Calculated properties

| formula | symmetry | system | method | remark | result |
|---|---|---|---|---|---|
| β-Ga2O3 | C2/m | Mg on Ga's site next to a vacancy of Ga, on the Ga site with 4 O neighbours at a mean 1.84 Å and the Ga site with 4 O neighbours at a mean 1.84 Å, net spin 1 μB at charge +1 and 2 μB at charge 0, in a metastable form at charge 0 | DFT-HSE06 | the same atoms are lower as another defect; one charge is never the lowest (negative U); the pair isn't bound at some charges; such values missed their lab check | relaxation energy (charge +1, from the geometry of charge 0) 1.87 eV; Huang Rhys factor (charge +1, from the geometry of charge 0) 21; effective phonon energy (charge +1, along the +1/0 configuration coordinate) 90 meV; effective phonon energy (charge 0, along the +1/0 configuration coordinate) 30 meV |
| gas-phase dissociative ionization e⁻ + BMe2(SiMe3) → BMe(SiMe3)⁺ + CH3 + 2 e⁻ | - | - | CCSD(T)//ωB97X-D3(BJ) | not checked against measurements | thermochemical threshold energy at 0 K 10.20 eV |
| monoclinic hafnium oxide | - | magnesium-for-hafnium substitution complexed with a scandium-for-hafnium substitution, lowest-energy structure taken separately for each charge | DD-r2SCAN | not checked against measurements | lowest principal value of the elastic dipole (positive if it expands the crystal) (charge -1, Fermi level at the valence band top) -7.1 eV; middle principal value of the elastic dipole (positive if it expands the crystal) (charge -1, Fermi level at the valence band top) -0.9 eV; highest principal value of the elastic dipole (positive if it expands the crystal) (charge -1, Fermi level at the valence band top) 7.3 eV |
| amorphous indium gallium zinc oxide with an atomic ratio of In:Ga:Zn = 2:3:1 | - | O atom (bonded to 1 In, 1 Ga and 1 Zn at 1.82 to 2.08 Å), defect-free, melt-quenched sample 8 | DFT-r2SCAN | such values missed their lab check; a learned potential made the glass | quadrupole coupling C_Q of ¹⁷O 5.46 MHz; field-gradient asymmetry η 0.19 |
| PF_ads → F_ads + P_ads on Mo₅Si₃(110), Si-terminated | - | - | RPBE//rev-vdW-DF2 | not checked against measurements | reaction energy (each species adsorbed separately) -1.09 eV |
| freestanding rutile-type TiO₂ (P42/mnm) nanosheet with (110) faces and a thickness of 6 cation layers | - | 2 × 1 lateral supercell, no passivation, Ta_Ti ×1 and N_O ×1 per 38 Å² cell, dopants in the second cation plane | LDA on r2SCAN+rVV10 geometries | the same calculation in r2SCAN+rVV10 missed its lab check | segregation energy from the film's middle (negative if favorable) -0.151 eV per Ta |
| layered hexagonal (held flat) GaN with Zn on 16.7% of the cation sites and Hf on 16.7% of the cation sites | - | clamped to the wurtzite phase's (0001) plane at +2% biaxial strain, one quasi-random Ga32Zn8Hf8N48 cell | r2SCAN+rVV10 | - | volume per cation site 23.06 Å³; c/a ratio 1.450; mean in-plane stress (positive if tensile) -7.9 GPa |
| an N dangling bond (backed by two Ga and one Al) near the interface of Si3N4 on the polar faces of Al0.25Ga0.75N | - | 0.8 Å into the Al0.25Ga0.75N from interface 2, the N face, (000-1), of Al0.25Ga0.75N against Si3N4, total charge 0, reaction: N-H → bare N + H on a nearby anion | HISS | one path at one site in one model; not checked against measurements | forward barrier 2.14 eV; reverse barrier 1.20 eV; reaction energy (final less initial state) 0.95 eV |
| pristine β-Si₃N₄(101̄0) | - | Cl atom (bonded to Hf; one of 2 alike) of intact adsorbed HfCl4, adsorption density 0.76 nm⁻² | r2SCAN ΔSCF on r2SCAN+rVV10 geometries | its lab check passed, but had no case like this; partly dissociated, with a bond stretched by over 18%; at best metastable, as a reacted form is lower | core-level Cl 2p3/2 binding energy (from the vacuum level of the adsorbate-free surface, calibrated to one measured line) 205.09 eV |
| amorphous indium gallium zinc oxide with an atomic ratio of In:Ga:Zn = 1:1:4 | - | metal atom (of those within 4 Å) whose 1s level changes most at an O vacancy (charge +2) | HSE06 ΔSCF on r2SCAN geometries | not checked against measurements; a learned potential made the glass; some sites include a lasting rearrangement of the glass | scatter (1σ) of the core-level In 3d binding-energy shift (over 6 sites where that is In) 0.17 eV; scatter (1σ) of the core-level Zn 2p binding-energy shift (over 17 sites where that is Zn) 0.30 eV |
| Al(N(CH3)2)2(CH3) adsorbed on Al-terminated γ-TiAl(110) | - | - | optB88-vdW//rev-vdW-DF2 | the same calculation in rev-vdW-DF2 missed its lab check on binding energies | harmonic free energy of adsorption at 10 Pa (400 °C) -0.40 eV |
| reactant complex of the gas-phase protolysis TiCpCl3 + N2H4 → Ti(NH2NH)CpCl2 + HCl | - | spin-zero state | ωB97M-V//ωB97X-D3(BJ) | not checked against measurements | enthalpy at 298 K relative to the separated reactants -48.1 kJ/mol |